Computed values

HSE06 predicts that SrMgPt2Al intermetallic (I-4m2) (remark: without LO-TO splitting) has a maximum zone-center phonon frequency (no LO-TO splitting) of 305 cm-1.

PBEsol predicts that Ir3Zn (P-6m2) (remark: without LO-TO splitting) has a maximum zone-center phonon frequency (no LO-TO splitting) of 240 cm-1.

GFN1-xTB (tight binding) predicts that B2NP (P-4m2) ((110)-plane biaxial strain: -1.5%) (remark: without LO-TO splitting) has a maximum zone-center phonon frequency (no LO-TO splitting) of 964 cm-1.

PET-OMAD-S (machine-learned potential) predicts that Pt3Rh (Pm-3m) (at 2 GPa) (remark: without LO-TO splitting) has a maximum zone-center phonon frequency (no LO-TO splitting) of 216 cm-1.

MACE-MPA-0 (machine-learned potential) gives TaW2Mo2C5 (tantalum tungsten molybdenum carbide) (P3m1) (remark: without LO-TO splitting) a maximum zone-center phonon frequency (no LO-TO splitting) of 621 cm-1.

PBEsol predicts that Cs2PbI4 (cesium lead iodide) (C2/m) (remark: without LO-TO splitting) has a maximum zone-center phonon frequency (no LO-TO splitting) of 93 cm-1.

SevenNet-l3i5 (machine-learned potential) gives Mg3GaC (magnesium gallium carbide) (Pm-3m) (remark: without LO-TO splitting) a maximum zone-center phonon frequency (no LO-TO splitting) of 567 cm-1.

PBEsol gives NiB4 (nickel boride) (R-3m) (remark: without LO-TO splitting) a maximum zone-center phonon frequency (no LO-TO splitting) of 957 cm-1.

r2SCAN+D3(BJ) predicts that Sb4Se4TeS (P2/m) ((001)-plane biaxial strain: -1.5%) (remark: without LO-TO splitting) has a maximum zone-center phonon frequency (no LO-TO splitting) of 216 cm-1.

r²SCAN predicts that NaTlFe2O4 (sodium thallium iron oxide) (C2) (remark: doubtful: it relaxed to a cell whose proportions differ from the given one's by over 8%; without LO-TO splitting) has a maximum zone-center phonon frequency (no LO-TO splitting) of 649 cm-1.

HSE06 predicts that Pd3FeCu2 (P4/mmm) (remark: without LO-TO splitting) has a maximum zone-center phonon frequency (no LO-TO splitting) of 227 cm-1.

r²SCAN gives BaSnWO6 (barium tin tungsten oxide) (P312) (in the BaPtWO6 lattice) (remark: without LO-TO splitting) a maximum zone-center phonon frequency (no LO-TO splitting) of 796 cm-1.